| formula | symmetry | case | theory | remark | result |
|---|---|---|---|---|---|
| baddeleyite-type HfO$_{2}$ | - | osmium-on-hafnium substitution, charge -1, spin 1/2, about C1 symmetry, nucleus: Hf with 7 O at 2.03 to 2.26 Å, 3.33 Å from the atom with the most spin | PBEsol on HSE06 geometries | - | net spin on the atom (in its Voronoi cell) 0.002 electrons |
| S at the Σ13 symmetric tilt grain boundary of hcp Ru with boundary plane (31$\bar{4}$0) and tilt axis [0001] | - | 1 solute atom per 0.83 nm² | DFT-r2SCAN | only its sign was checked against measurements; the host has moments that may be an artifact | Rice-Wang change in the work of separation per solute atom (negative if embrittling) (solute at its most stable site on either fracture surface) -2.87 eV; change in the work of separation per area (solute at its most stable site on either fracture surface) -0.55 J/m² |
| anatase TiO2 | I41/amd | Mn on Ti's site, net spin 4 μB at charge -1 and 5 μB at charge -2 | HISS | such values missed their lab check | vertical photoionization energy (electron release from charge -2) 2.34 eV |
| SiH(NMe2)3 adsorbed on bare β-Si3N4(0001) | - | molecular adsorption, coverage 0.67 nm⁻² | r²SCAN+rVV10 | the surface is metastable, as it has a lower form; at best metastable, as a reacted form is lower in r2SCAN+rVV10 | net Bader charge on the adsorbate 0.00 e; vacuum level shift on adsorption -1.55 eV |
| α-quartz SiO$_{2}$(0001) carrying 9.7 geminal silanols per nm² of surface | - | reaction O-H* + InMe3 → O-InMe2* + CH4 (first ligand exchange), in-plane supercell area 1.44 nm² | ωB97M-V//r²SCAN+rVV10 | not checked against measurements | adsorption energy before reaction (negative if bound) -0.74 eV; reaction energy (from the separated reactants to the separated products) -1.98 eV; reaction energy (from the separated reactants to the adsorbed products, before desorption) -2.14 eV; desorption energy of the gaseous product 0.17 eV |
| amorphous gallium-zinc oxide (5:1 Ga:Zn) | - | Ga atom (neighbours O at 1.78, 1.85, 1.86 and 1.88 Å; nearest metal Ga at 3.05 Å; 2.3 Å from the defect) at an O vacancy with two H 3.8 and 4.0 Å away (charge +1; as unbonded H and H on metal; the missing O was bonded to 3 Ga; the metals nearest to the vacant site are Ga at 1.7 Å, Ga at 2.1 Å, Ga at 2.5 Å, Ga at 3.0 Å and Ga at 3.4 Å) | DFT-r2SCAN | a learned potential made the glass; this form is never the stable one in HSE06 | net s spin on the atom (in its PAW sphere) -0.006 electrons; net p spin on the atom (in its PAW sphere) -0.006 electrons; net d spin on the atom (in its PAW sphere) 0.006 electrons |
| gaseous PdCp(NH2) | - | name: amido(cyclopentadienyl)palladium | binary-encounter-Bethe (BEB) theory on G0W0 levels//ωB97X-D3(BJ) | not checked against measurements | peak total electron-impact ionization cross section 22.3 Å²; electron energy at the peak of the ionization cross section 74 eV |
| CH$_{3}$C(O)CHCCH$_{2}$ adsorbed on η2-CuAl(001) terminated by Al and Cu (axes b < c < a) | - | - | optB88-vdW//rev-vdW-DF2 | the same calculation in rev-vdW-DF2 missed its lab check on binding energies | harmonic free energy of adsorption at 10 Pa (200 °C) -1.93 eV; harmonic free energy of adsorption at 10 Pa (300 °C) -1.62 eV; harmonic free energy of adsorption at 10 Pa (400 °C) -1.32 eV |
| near-surface diffusion of O deeper into Ni/Si-terminated NiSi(010) | - | axes b < a < c, 1.7 O atoms/nm², from its most stable site on the surface to that up to 2.15 Å deep | rev-vdW-DF2 + harmonic transition-state theory | not checked against measurements; a whole plane shifted sideways, so it may depend on the slab's size; a lower route may have been missed; rough, as the saddle is mainly a motion of other atoms | log10 of the rate constant in s⁻¹ (200 °C) -24.0; log10 of the rate constant in s⁻¹ (300 °C) -17.6; log10 of the rate constant in s⁻¹ (400 °C) -13.0 |
| CuAl$_{2}$ | I4/mcm | C16 phase, under uniaxial tensile stress along [110] | DFT-r2SCAN | - | stiffness of the softest long-wavelength acoustic wave (at 2.5% tensile strain) 13.3 GPa |
| c-C(O)CCH$_{2}$CHCHCHCHCH/Rh(100) | - | - | rev-vdW-DF2 | - | net Bader charge on the adsorbate -0.72 e; work function change on adsorption (one adsorbate per 1.16 nm²) -0.73 eV; highest harmonic wavenumber of the adsorbate 3045 cm-1 |
| bilayer of WSiGeN4 (N-Ge-N-W-N-Si-N from the bottom) on WSi2N4 sliding from AbBcBbA BcCaCcB to AbBcBbA CaAbAaC stacking | - | stacking listed bottom to top, anions in uppercase, layers strained to a common in-plane lattice constant | r²SCAN+rVV10 | not checked against measurements | lattice constant 2.919 Å; biaxial strain of the WSi2N4 layer 0.82 %; biaxial strain of the WSiGeN4 (N-Ge-N-W-N-Si-N from the bottom) layer -0.88 %; magnitude of the electrostatic potential step across a lone WSiGeN4 layer on this lattice 0.553 V; change in the electrostatic potential step (vacuum above minus below) -225.6 mV; switchable 2D polarization (half the magnitude of the change in the vertical dipole per area) 0.999 pC/m |
| wurtzite AlN | P63mc | K on Al's site, charge -2, atom: Al with 4 N at 1.80 to 1.92 Å, 3.2 Å from the defect | PBEsol ΔSCF on r²SCAN geometries | such values missed their lab check, which had only other elements | core-level Al 2p binding-energy shift (relative to the perfect crystal) -1.18 eV |
| Pd segregated at the Σ5 (310)[001] symmetric tilt grain boundary in bcc Mo | - | Mo substitutional site, 1.2 Å off the boundary plane, 1 solute/0.78 nm² | DFT-r2SCAN | this method missed its lab check | segregation energy from a substitutional site in bulk Mo (negative if bound) -0.81 eV |
| InGaZnO$_{4}$ | P2/m | silicon-on-gallium substitution next to fluorine in an interstitial position, cation-ordered structure, total magnetic moment 1 μB for q = +1 and 0 μB for q = 0, metastable configuration at q = 0 | HISS | the same atoms are lower as another defect; such values missed their lab check | relaxation energy (charge +1, from the geometry of charge 0) 1.53 eV; relaxation energy (charge 0, from the geometry of charge +1) 2.08 eV |
| OsAl | Pm$\bar{3}$m | sodium diffusion by exchange with a vacancy, substitutional on the Os site, paired with V_Os | DFT-r2SCAN | - | Bader charge of Na (at the transition state) 0.73 e; magnetic moment of Na (at the transition state) 0 μB; relaxation volume (at the transition state) 8.7 Å³; shortest Na-Al distance (at the transition state) 2.66 Å; shortest Na-Os distance (at the transition state) 2.96 Å |